## monoclinic Ag2In2Te3Se in C2, No. 5
HSE06 results
computed Eg: 0.96 eV

## Zn3CdSn4As6Sb2 in P1
PET-MAD-S 1.6+D3(BJ) (machine-learned potential) results
transverse elastic wave velocity in the polycrystal: 2.218 km/s
Debye temperature (elastic): 245.3 K

## YMnPdSi2, (100) film, about 8 Å thick, with Fe for the outermost Mn
r2SCAN results
average DOS within approximately ±0.2 eV of the Fermi level: 0.444 states/eV per atom
spin polarization near the Fermi level: 6.95 %
maximum local spin moment: 3.554 μB

## hexagonal Sr3NBi in P6_3/mmc, No. 194
PBEsol results
E_f: -0.94 eV/atom

## cubic BaSrSnTiO6 in F-43m, No. 216
rigid-ion Morse (force field) results
bulk modulus K: 160 GPa

## (10-10)-oriented trigonal Rh2Au3Zn4 surface in P-3m1, No. 164, 3.7 Å film
vdW-DF3-opt1 results
remark: doubtful
vacuum work function: 4.86 eV

## Li2O in Pnma, P substituting for O, 25% P
HSE06 results
remark: doubtful
total spin moment per cell: 0.200 μB
maximum local spin moment: 0.094 μB

## rhombohedral Zr4Co7Ge3Si3 in R3m, No. 160, neutral V_{Zr} defect (13-fold site), 34-atom cell, from the pure elements
r2SCAN results
formation energy E_f: 3.96 eV

## Ca2MgAu in P4/mmm
HSE06 results
computed Eg: 0.00 eV

## monoclinic Ta2InSe2S2 in Cm, No. 8, neutral Se_{In} defect, 35-atom cell, from the pure elements
r2SCAN+SOC results
remark: doubtful: it includes the strain energy of another functional's geometry
formation energy E_f: 0.56 eV

## (11-20)-oriented trigonal BaAlSnH surface in P3m1, No. 156, 4.6 Å film
r2SCAN+rVV10 results
ionization potential: 3.75 eV

## PtAg3 in C2/m
PET-MAD-S 1.6 (machine-learned potential) results
remark: without LO-TO splitting
highest Γ-point phonon frequency: 175 cm⁻¹

## Pb2O3 (lead sesquioxide), (001) surface slab, about 9 Å thick
SCAN+rVV10 results
ionization potential: 5.38 eV

## La2Ag4AlCdIn2 in P4mm
vdW-DF3-opt1 results
remark: doubtful: the cell and its end members may not have kept one structure
enthalpy of mixing ΔH_mix from the P4/mmm end members LaAg2AlIn and LaAg2CdIn: 1.894 meV per atom

## (0001)-oriented trigonal Co2Pt3Ni surface in P-3m1, No. 164, 6.4 Å film
r2SCAN results
surface energy: 1.15 J/m^2

## Y2CI2 in R-3m, sheet, 2 layers
rSCAN results
harmonic mean of the directional hole effective masses: 0.366 m0

## tetragonal NbCuIn2 in P4/mmm, No. 123, Mo_{Nb} defect, 1 in 8
r2SCAN+SOC results
substitution energy: 1.13 eV

## ScOCl, sheet
rSCAN results
ionization potential: 8.76 eV

## Bi2Sb4S4Te5 in Cm, sheet, 2 layers
HSE06+D3(BJ) results
computed direct band gap: 0.691 eV
harmonic mean of the directional hole effective masses: 2.890 m0

## Pd13Al9 in P-3m1, Pt substituting for Pd (site 1 of 4), 1 in 26
r2SCAN results
unit cell dimension a: 8.369 Å
c-axis length: 5.396 Å
average bond length at the dopant site (14 nearest neighbors): 2.852 Å
volume change per atom: 0.103 %

## trigonal Sc2In3Ga3N8 in P3m1, No. 156, B_{Ga} defect (site 1 of 3), 1 in 12
PET-MAD-S 1.6 (machine-learned potential) results
substitution energy: 1.04 eV

## (010)-oriented monoclinic Cd3Hg2Se2Te3 surface in Cm, No. 8, 6.7 Å film
PBEsol results
surface energy: 0.25 J/m^2

## monoclinic Bi4Sb2SeTe8 in Cm, No. 8, 2D sheet, 2 layers
SevenNet-0+D3(BJ) (machine-learned potential) results
energy of cleavage: 0.43 J/m^2

## monoclinic Mn3CrCo4Ge4 in C2/m, No. 12
r2SCAN results
average DOS within approximately ±0.4 eV of the Fermi level: 0.494 states/eV per atom
spin polarization near the Fermi level: 3.42 %
maximum local spin moment: 3.604 μB
enthalpy of mixing ΔH_mix from the P63/mmc end members MnCoGe and CrCoGe: 0.947 meV per atom